Calculated properties

formula; space group; system; method; shortest Ga-As distance (among the unstrained crystal's neighbours, at the highest stress) [Å]; longest Ga-As distance (among the unstrained crystal's neighbours, at the highest stress) [Å]
AsGa; F4̄3m, No. 216; tensile axis [111], superimposed isotropic tension held at 2 GPa, remaining stresses relaxed, with the hydrostatically expanded crystal as the stress and strain reference; r2SCAN; 2.5; 2.83